According to PET-OMAD-S (machine-learned potential), InGa₄P₄Sb (space group R3m) has a ΔHf of -0.3 eV atom⁻¹.
According to HISS+SOC, AgInAl₅ (space group P4/mmm) has a DOS within ~0.2 eV of EF of 0.239 states/eV per atom.
According to DFT-LDA, Sr3Ag2Zn2Sb4 (space group P-3m1) has a DOS within ~0.4 eV of EF of 0.112 states/eV per atom.
At the PET-OMat-S (machine-learned potential) level, Cd₅ZnSTe₅ (space group Pmm2) shows a polycrystalline shear modulus in the Voigt-Reuss-Hill approximation of 14.98 GPa, a Hill-averaged Young's modulus of 39.71 GPa, a ν_VRH of 0.326, a longitudinal wave speed cL in a polycrystal of 3.279 km/s, a transverse wave speed cT in a polycrystalline solid of 1.667 km/s and a Debye temperature from elastic constants of 172.9 K.
According to r2SCAN meta-GGA, NaLi₂LaBi₂ (space group P-3m1) has a frequency of the lowest Γ-point optical mode (negative values denote imaginary frequencies) of 66.05 cm^-1.
At the HSE06+D3 level, I₂Br (space group C2) (+1% uniaxial strain along [100]) (remark: doubtful: it relaxed to a cell whose proportions differ from the given one's by over 8%) shows a computed lowest direct bandgap of 2.557 eV, a hole effective mass mh* harmonically averaged over directions of 1.510 m₀, an elastic strain energy of -0.018 meV per atom and a uniaxial tensile stress (negative in compression) of 0.019 GPa.
At the MS-PBEl level, TiAg₄Cu₅ (space group P3m1) shows a DOS within ~0.2 eV of EF of 0.415 states/eV per atom.
At the DFT-LDA level, Ti₄TaC₅ (space group I4/m) (on the lattice of Zr4TaC5) shows a computed energy band gap of 0.0 eV.
According to optB88-vdW, TiSiGe (space group P2/c) has a DOS within ~0.4 eV of EF of 0.382 states/eV per atom.
According to MGGAC, Al4SeS3 (space group Cm) has a hole effective mass mh* harmonically averaged over directions of 0.652 m₀.
At the PET-OMat-S (machine-learned potential) level, La3RuGa2Zn3 (space group P-62m) shows a frequency of the lowest Γ-point optical mode (negative values denote imaginary frequencies) of 61.73 cm^-1.
At the HSE06 hybrid DFT level, SrAg₄Zn (space group P-6m2) (+1% biaxial strain in the (0001) plane) shows an elastic strain energy of 1.320 meV per atom and a mean biaxial stress (tension positive) of 0.886 GPa.